Formula  Case  Method  Remark  Result
gas-phase reaction Al(EtCp)I2 → Al(EtCp)I + I  -  r²SCAN-D4//PBE0-D3(BJ)  not checked against measurements  molar reaction enthalpy at 298 K 299.7 kJ mol⁻¹
the gas-phase reaction HMe-amd → CH3NC(CH3)NCH2 + H2  HMe-amd: N,N'-dimethylacetamidine  RPBE//PBE0-D3(BJ)  not checked against measurements  molar reaction enthalpy at 298 K 110.7 kJ mol⁻¹
gas-phase formation of SiCl₃NHC(CH₃)₃ and HCl from SiCl₄ and (CH₃)₃CNH₂ by protonolysis  -  ωB97M-V//ωB97X-D3(BJ)  -  ΔH of reaction at 298 K 7.3 kJ mol⁻¹; Gibbs free energy of reaction at 100 °C and 1 bar 12.3 kJ mol⁻¹; Gibbs free energy of reaction at 200 °C and 1 bar 14.2 kJ mol⁻¹; Gibbs free energy of reaction at 300 °C and 1 bar 16.0 kJ mol⁻¹; Gibbs free energy of reaction at 400 °C and 1 bar 17.8 kJ mol⁻¹
gas-phase reaction Ru(C2H5)Cp(CO) + Si(OOH)(OSiH3)3 → RuH(OOSi(OSiH3)3)(C2H5)Cp(CO)  second reactant: a molecular model of a hydroperoxide; surface modeled: silica  PW6B95-D3(BJ)//ωB97X-D3(BJ)  not checked against measurements; a species has a lower, rearranged form  ΔH of reaction at 298 K -0.5 kJ mol⁻¹
gas-phase reaction ZrI4 → ZrI3 + I  -  ωB97M(2)//PBE0-D3(BJ)  not checked against measurements  molar reaction enthalpy at 298 K 331.2 kJ mol⁻¹
gas-phase ligand exchange between MoO₂I₂ and AlH₃ to form MoH(O)₂I and AlH₂I  -  CCSD(T)//ωB97X-D3(BJ)  not checked against measurements  ΔH of reaction at 298 K -12.4 kJ mol⁻¹
gas-phase ligand exchange between WCl₅ and AlI₃ to form WCl₄I and AlClI₂  -  CCSD(T)//ωB97X-D3(BJ)  not checked against measurements; strong spin-orbit coupling is left out  ΔH of reaction at 298 K -19.5 kJ mol⁻¹
gas-phase ligand exchange between SiH(CH₃)₃ and BH₃ to form SiH₂(CH₃)₂ and BH₂CH₃  -  PBE0-D3(BJ)//ωB97X-D3(BJ)  not checked against measurements  ΔH of reaction at 298 K -13.8 kJ mol⁻¹
gas-phase reaction NHCHCHNH → NHCHCHN + H  -  ωB97M-V//PBE0-D3(BJ)  -  molar reaction enthalpy at 298 K 382.0 kJ mol⁻¹
gas-phase ligand exchange between Ga(C₂H₅)₃ and AlCl₃ to form Ga(C₂H₅)₂Cl and Al(C₂H₅)Cl₂  -  ωB97M-V//ωB97X-D3(BJ)  not checked against measurements  ΔH of reaction at 298 K -15.3 kJ mol⁻¹; Gibbs free energy of reaction at 100 °C and 1 bar -21.7 kJ mol⁻¹; Gibbs free energy of reaction at 200 °C and 1 bar -23.5 kJ mol⁻¹; Gibbs free energy of reaction at 300 °C and 1 bar -25.2 kJ mol⁻¹; Gibbs free energy of reaction at 400 °C and 1 bar -27.0 kJ mol⁻¹
insertion reaction NbCl₅ + SiF₂ → Nb(SiClF₂)Cl₄ in the gas phase  -  CCSD(T)//ωB97X-D3(BJ)  the same calculation in ωB97M-V missed its lab check on transition metals' reaction enthalpies  ΔH of reaction at 298 K -132.5 kJ mol⁻¹
gas-phase ligand exchange Ru(C2H5)Cp(CO)2 + AlI3 → RuCpI(CO)2 + Al(C2H5)I2  -  r²SCAN-D4//ωB97X-D3(BJ)  not checked against measurements  ΔH of reaction at 298 K 4.4 kJ mol⁻¹